First-principles data

mBEEF predicts that BaMgCuAs2 in I-4m2 has an average DOS within approximately ±0.2 eV of the Fermi level of 0.495 states/eV per atom. MACE-MPA-0 (machine-learned potential) gives the (100) surface plane of orthorhombic Fe3Pd2Rh in Cmmm, no. 65 (5.7 Å thin film) a surface energy of 1.76 J/m2. PBEsol+DMFT predicts that tetragonal AgCoTi4 in P4/mmm, no. 123 has a largest long-lived d-shell local moment in the paramagnetic state of 0.340 μ_B and a highest instantaneous on-site magnetic moment of the d electrons of 1.685 μ_B. DFT (PBEsol) predicts that orthorhombic EuI2 in Pbca, no. 61 has a computed bandgap energy of 0.94 eV.